{"formula": "Dy2CrO6", "sg": "C2/c", "xc": "r²SCAN", "volume [Å³ per atom]": 12.2}
{"formula": "Y4Th2Zr3O14Cl2F2", "sg": "P-3m1", "xc": "r2SCAN+rVV10", "volume [Å³ per atom]": 14.1}
{"formula": "Ba3O4Pt", "sg": "C2/m", "xc": "HSEsol", "volume [Å³ per atom]": 17.9}
{"formula": "Mo5S10Se20W4", "sg": "C2", "xc": "HSE06+D3", "volume [Å³ per atom]": 21.7}